DFT results

We ran LDA+U on CoCO3 (R-3c) and found that its average electron effective mass is 1.89 mₑ.